{"compound": "Ge(111) with one H bonded to every outermost Ge atom", "system": "etch step (*Ge)GeH2Cl + H(g) → *Ge• + GeH3Cl(g) (H• breaking the last Ge-Ge back bond), cell area 1.25 nm²", "method": "HSE06-D3(BJ)//r2SCAN+rVV10", "remark": "not checked against measurements", "reactant adsorption energy before reaction (negative means binding) [eV]": -0.01, "energy change of reaction, separated reactants to products after desorption [eV]": -0.71, "ΔE_rxn (separated reactants → adsorbed products, before desorption) [eV]": -1.11, "energy change on desorption of the gaseous product [eV]": 0.40}
{"compound": "LiF(100)", "system": "ligand transfer F* + Ga(CH3)3 → CH3* + GaF(CH3)2, which hands CH3 to a top Li atom (originally bonded to 5 F), 1.18 nm² cell", "method": "rev-vdW-DF2//r2SCAN+rVV10", "remark": "not checked against measurements", "reactant adsorption energy before reaction (negative means binding) [eV]": -0.55}
{"compound": "α-cristobalite SiO2(101) surface with 4.9 single silanol groups/nm²", "system": "reaction La-O-H* + ZnEt2 → La-O-ZnEt* + C2H6 (next cycle's ligand exchange; following O-H* + LaCp3 → O-La(C5H5)2* + CpH and then O-La(C5H5)2* + H2O → O-La(C5H5)(OH)* + CpH and then O-La(C5H5)(OH)* + H2O → O-La(OH)2* + CpH; the grafted La is bonded to two O and two OH of the surface), simulation cell of area 1.63 nm²", "method": "rev-vdW-DF2//r2SCAN+rVV10", "remark": "not checked against measurements; includes a rearrangement of the surface; other bonds change too; the starting surface has a lower form", "E_ads before reaction (negative = bound) [eV]": -1.09}
{"compound": "(0001) face of beta-Si3N4 carrying 6.0 NH2 and 6.0 NH groups per square nanometer", "system": "etch step (*N)2(*NH)SiH + H2O(g) → (*N)2SiH(OH)···*NH2 (H2O adding across the Si-N back bond (to *NH)), in-plane cell area of 1.50 nm²", "method": "HSE06-D3(BJ)//r2SCAN+rVV10", "remark": "not checked against measurements", "E_ads of the reactant (negative if bound) [eV]": -0.57}
{"compound": "Cl/Si(100)-(2×1) with Cl-Si-Si-Cl dimers", "system": "etch step (*Si)2(*SiCl)SiCl + HCl(g) → (*Si)(*SiCl)SiCl2 + *SiH (HCl breaking the Si-Si back bond; doped with P; P in place of a subsurface Si, two bonds from the site), in-plane cell area of 1.18 nm²", "method": "r2SCAN+rVV10", "remark": "not checked against measurements; a state is metallic, and so sensitive to the k-mesh", "E_ads of the reactant (negative if bound) [eV]": -0.13, "product energy relative to the separated reactants at the best site found [eV]": 0.07}
{"compound": "otherwise H-terminated GaN(0001)", "system": "reaction H2O(g) + Cl* → OH* + HCl(g) (exchange with a surface group; the molecule's H atom bonds to the surface group's Cl atom, and the rest of the molecule stays on the surface) at a surface Ga atom, H on 3 of every 4 surface atoms, including a neighbouring Ga, 1.05 nm² slab cell", "method": "HSE06-D3(BJ)//r2SCAN+rVV10", "remark": "not checked against measurements", "reactant adsorption energy (negative if bound) [eV]": -1.56, "energy change on going from the separated reactants to the separated products [eV]": 0.96}
{"compound": "bare monoclinic WO3(001)", "system": "reaction HfCl4 → HfCl3* + Cl* (dissociative adsorption), surface supercell of 1.08 nm²", "method": "ωB97M-V//r2SCAN+rVV10", "remark": "not checked against measurements", "reactant adsorption energy (negative if bound) [eV]": -1.53, "reaction energy relative to the separated reactants [eV]": -1.27}
{"compound": "MgF2(110)", "system": "ligand transfer F* + AlCl(CH3)2 → CH3* + AlFCl(CH3), which hands CH3 to a top Mg atom (originally bonded to 5 F; already with 1 CH3 in place of as many F), cell area 1.58 nm²", "method": "rev-vdW-DF2//r2SCAN+rVV10", "remark": "not checked against measurements", "reactant adsorption energy before reaction (negative means binding) [eV]": -1.69}